TiW (010) (Cmmm, no. 65), 9.1-Å-thick slab; PET-MAD-S 1.6 (machine-learned potential); surface energy: 2.62 J/m²
PbCdTe₂ (112̄0) (R3̄m, no. 166), 6.7-Å-thick slab; RPBE (remark: doubtful: it includes the strain energy of another functional's geometry); surface energy: 0.31 J/m²
D019 WIr₃ (0001), 11.0-Å-thick slab; DFT-r2SCAN; surface energy: 2.76 J/m²
Co₂GeSi (100) (P2₁, no. 4), 13.5-Å-thick slab; DFT-PBEsol; surface energy: 1.77 J/m²
MnP-type IrSi (Pnma), (001) surface, 12.6 Å film; DFT-PBEsol; surface energy: 2.50 J/m²
B1 TiC (110), 4.6-Å-thick slab; DFT-PBEsol; surface energy: 4.03 J/m² [experiment: TiC (Fm-3m): mean surface energy = 1.19 J/m² (polycrystal)]
rutile SnO₂ (100), 7.1-Å-thick slab; rigid-ion Morse (force field); surface energy: 2.19 J/m²
FeMoSi2 (P21), (001) surface, 9.4 Å film; DFT-PBEsol; surface energy: 2.68 J/m²
NbSiC₂ (101̄0) (P6₃mc, no. 186), 11.0-Å-thick slab; r2SCAN+rVV10 (remark: doubtful: it includes the strain energy of another functional's geometry); surface energy: 1.78 J/m²
o-ZrRuP (010), 7.7-Å-thick slab; vdW-DF-C09 (remark: doubtful: it includes the strain energy of another functional's geometry); surface energy: 2.87 J/m²
SrAgAs (112̄0) (P6₃/mmc, no. 194), 6.7-Å-thick slab; DFT-PBE (remark: doubtful: it includes the strain energy of another functional's geometry); surface energy: 0.83 J/m²
NbSn₂ (010) (Fddd, no. 70), 7.4-Å-thick slab; PET-MAD-S 1.6 (machine-learned potential); surface energy: 1.21 J/m²